[mBJ] ZnSiN2 (space group P3m1, No. 156): conduction-band effective mass = 0.29 m0
[mBJ] Sr2ScTaO6 (space group Amm2) (remark: doubtful): conduction-band effective mass = 0.59 m0
[WC] Al4P3Sb (space group Amm2): conduction-band effective mass = 0.30 m0
[GGA-PBE] Cs2Cu2TiSe4 (space group P4_2/mcm, No. 132), at 2 GPa: conduction-band effective mass = 0.75 m0
[PBE+D3(BJ)] AsPSe3 (space group C2/m, No. 12) (remark: doubtful: the gap is so narrow that the bands may be inverted): conduction-band effective mass = 0.11 m0
[DFT-LDA] NaBiO2 (space group R-3m): conduction-band effective mass = 0.34 m0
[GGA-PBE] Li2CaGeO4 (space group I-42m, No. 121), -1.5% (001) biaxial strain, out-of-plane dimension fixed: conduction-band effective mass = 0.48 m0
[PBE+D3(BJ)] In2Si2O7 (space group C2/m, No. 12), +2.25% (100) biaxial strain, out-of-plane dimension fixed: conduction-band effective mass = 0.32 m0
[WC] ordered AlP0.75As0.25 (space group Amm2, No. 38): conduction-band effective mass = 0.30 m0
[GGA-PBEsol] ordered Cd0.2Hg0.2Zn0.6Te (space group Cc, No. 9): conduction-band effective mass = 0.05 m0
[GGA-PBE] 14H-SiC, (0001)-plane biaxial strain: +2% (remark: doubtful: the result may have an error that comes from the set-up or the analysis): conduction-band effective mass = 0.45 m0; vs lab value: unstrained SiC (alpha, wurtzite, P63mc): electron mass = 0.6 m_e (300 K)
[GGA-PBE] monoclinic HfO2 (space group P21/c), +2.4% biaxial strain in the (001) plane, other dimensions held: conduction-band effective mass = 1.48 m0
[vdW-DF-cx] wurtzite BN, +1.6% (11-20) biaxial strain, out-of-plane dimension fixed: conduction-band effective mass = 0.42 m0
[r²SCAN+rVV10] Li2ZrWO6 (space group P4/m, No. 83) (remark: doubtful): conduction-band effective mass = 0.69 m0
[r²SCAN] YAl4N5 (space group C2/m): conduction-band effective mass = 0.56 m0
[TPSS] ordered W0.75Mo0.25Se2 (space group Imm2, No. 44), (010)-plane biaxial strain: -0.75% (remark: doubtful): conduction-band effective mass = 0.45 m0
[LAK] Na2PtO6 (space group R-3, No. 148) (remark: doubtful): conduction-band effective mass = 1.15 m0
[GGA-PBEsol] LaAlO3 (space group Imma), +1.2% biaxial strain in the (001) plane: conduction-band effective mass = 0.64 m0
[GGA-PBE] Na2CO3 (space group C2/m, No. 12), +3% (010) biaxial strain, out-of-plane dimension fixed: conduction-band effective mass = 0.61 m0
[DFT-LDA] Mg4Zn3O7 (space group Cm, No. 8), uniaxial [001] strain of -1.5%: conduction-band effective mass = 0.29 m0
[r²SCAN] PbFCl-type BaFI, uniaxial [110] strain of -1.5%: conduction-band effective mass = 0.48 m0
[GFN1-xTB (tight binding)] W2MoS6, nanosheet, uniaxial strain εxx = +2.4%, x ∥ shortest lattice vector: conduction-band effective mass = 0.45 m0
[GGA-PBEsol] PbSiF6 (space group R-3, No. 148), (10-10)-plane biaxial strain: -0.5%: conduction-band effective mass = 0.86 m0
[GGA-PBE] ordered K0.5Na0.5LiSe (space group P4mm, No. 99): conduction-band effective mass = 0.26 m0
[GGA-PBE] In2GaAl3As6 (space group Cm, No. 8): conduction-band effective mass = 0.04 m0
[GGA-PBE] CdZn3Se4 (space group Pmm2), +2.4% biaxial strain in the (100) plane: conduction-band effective mass = 0.07 m0
[GGA-PBEsol] Sc2BiAlO6 (space group R3, No. 146): conduction-band effective mass = 1.00 m0
[PBE+D4] wurtzite AlP (space group P63mc): conduction-band effective mass = 0.32 m0
[GGA-PBEsol] ordered Cd0.5Zn0.5S0.5Se0.5 (space group Pmm2, No. 25): conduction-band effective mass = 0.10 m0
[AM05] BeCd2HgTe4 (space group Pm, No. 6), +1.5% (010) biaxial strain, out-of-plane dimension fixed: conduction-band effective mass = 0.06 m0
[GGA-PBE] ordered Rb0.75Cs0.25Cl0.75I0.25 (space group Pm-3m, No. 221), uniaxial [110] strain of -1%: conduction-band effective mass = 0.41 m0
[GGA-PBE] ordered Ga0.25Al0.75N (space group P-43m, No. 215): conduction-band effective mass = 0.36 m0